Simulation summary

When monoclinic Sc6CS5 in C2/m is calculated with r2SCAN, the Vzz(C) is 0.02 ×10²¹ V/m².

We ran r2SCAN+rVV10 on orthorhombic K2CaHgSb2 in Ibam and found that its Vzz(K) is -1.17 ×10²¹ V/m², its asymmetry parameter η of the K EFG tensor is 0.14, its modulus of the potassium nuclear quadrupole coupling e²Qq/h is 1.71 MHz, its highest nuclear quadrupole resonance frequency of potassium is 0.856 MHz, its Vzz(Ca) is -1.26 ×10²¹ V/m² and its asymmetry parameter η of the Ca EFG tensor is 0.91.

We ran r2SCAN on RbCr3S5 in C2/m and found that its Vzz(Rb) is -5.85 ×10²¹ V/m², its asymmetry parameter η of the Rb EFG tensor is 0.75, its modulus of the rubidium nuclear quadrupole coupling e²Qq/h is 18.9 MHz and its highest nuclear quadrupole resonance frequency of rubidium is 10.3 MHz.

When tetragonal Ba5Ge2Sb in I4/mcm is calculated with r2SCAN, the Vzz(Ge) is 12.8 ×10²¹ V/m², the asymmetry parameter η of the Ge EFG tensor is 0.12, the modulus of the germanium nuclear quadrupole coupling e²Qq/h is 60.6 MHz, the highest nuclear quadrupole resonance frequency of germanium is 10.1 MHz, the Vzz(Sb) is 6.71 ×10²¹ V/m² and the asymmetry parameter η of the Sb EFG tensor is 0.00.